optB88-vdW//r²SCAN+rVV10 predicts that the reaction OH* + BuNH2 → C4H10N* + H2O (BuNH2 = butylamine) on amorphous SiO2 surface bearing 4.1 OH groups per nm² (cell footprint 1.45 nm²) (remark: r2SCAN+rVV10 missed its lab check on barriers; a lower path may exist; one patch of a glass that a learned potential made; the slab has a lower form) has a ΔE‡ (from the adsorbed state) of 1.77 eV and a TS energy relative to separated reactants of 0.27 eV.
HSE06-D3(BJ)//r²SCAN+rVV10 gives the etch step (*Si)2Si(OH)2 + HF(g) → (*Si)SiF(OH)2 + *SiH (HF breaking the Si-Si back bond; once the site has reacted with 1 H2O) on Si(100)-(2×1):H with one H on each dimer atom (simulation cell with a 1.18 nm² cross-section parallel to the surface) (remark: r2SCAN+rVV10 missed its lab check on barriers) a ΔE‡ relative to the adsorbed state of 1.65 eV, a TS energy relative to separated reactants of 1.26 eV and a transition-state energy relative to the final state, E_TS − E_FS of 2.34 eV.